* Sr2RuH6 (Fm-3m, no. 225): DFT (r2SCAN) lowest optical phonon at the zone centre (negative if imaginary) 136.2 cm⁻¹, mean electronic relative permittivity 4.002, long-wavelength refractive index (mean over directions) 2.001, birefringence (extraordinary less ordinary index) 0.000
* PbGe2Si5 (R3m): GFN1-xTB (tight binding) lowest optical phonon at the zone centre (negative if imaginary) 30.74 cm⁻¹
* CuGa3As2Te2 (P-4m2, no. 115), +0.5% (110) biaxial strain: DFT (r2SCAN) lowest optical phonon at the zone centre (negative if imaginary) 50.34 cm⁻¹
* Li3PTeSe3 (Cm, no. 8), +0.75% (100) biaxial strain: DFT (PBEsol) lowest optical phonon at the zone centre (negative if imaginary) 35.33 cm⁻¹, mean electronic relative permittivity 6.199, long-wavelength refractive index (mean over directions) 2.490
* CdO (R3m, no. 160): DFT (r2SCAN) lowest optical phonon at the zone centre (negative if imaginary) 44.79 cm⁻¹, mean lattice thermal conductivity at 300 K 11.85 W/(m K), lattice thermal conductivity across the c axis at 300 K 11.73 W/(m K), lattice thermal conductivity along the c axis at 300 K 12.08 W/(m K), mean lattice thermal conductivity at 300 K with a single isotope of each element 12.28 W/(m K)
* In5GaAl2O12 (P1, no. 1), +3% (100) biaxial strain: DFT (PBEsol) lowest optical phonon at the zone centre (negative if imaginary) 98.48 cm⁻¹, mean electronic relative permittivity 4.527, long-wavelength refractive index (mean over directions) 2.128
* MgPb2Sn2S5 (Imm2, no. 44): MACE-MPA-0 (machine-learned potential) lowest optical phonon at the zone centre (negative if imaginary) -116.1 cm⁻¹
* TiTa4 (R-3m, no. 166), -3.6% (0001) biaxial strain: DFT (r2SCAN) lowest optical phonon at the zone centre (negative if imaginary) 96.00 cm⁻¹